crystal; space group; method; remark; energy of formation [eV per atom]
V6AlSn; Pm-3; OFR2; doubtful: it includes the strain energy of another functional's geometry; -0.11
K2YBiTe4; P2/m; PET-OMat-S (machine-learned potential); -; -1.02
SrRh3Sn2; P6mm; DFT-PBEsol; -; -0.56
AgScGa; P6_3/mmc; DFT-PBEsol; -; -0.39